Computed values

We ran HSE06 on a near-interface C vacancy, SiO2 on the polar faces of 4H SiC, model no. 3 (SiO2 on C-face 4H-SiC(000-1), interface 2, 0.7 Å deep in the 4H-SiC, site with 4 Si neighbours) (remark: one site in one model; one charge is only metastable; the defect moves or rebonds away from this site; includes a wider rearrangement of the stack; this method missed its lab check; includes rebonding) and found that its vertical transition level for charge -1 to 0 above the VBM of 4H-SiC is 1.91 eV, its relaxation energy after the vertical transition from charge -1 to 0 is 3.42 eV and its ΔQ between the relaxed geometries of charge states 0 and -1 is 18.6 amu^½ Å.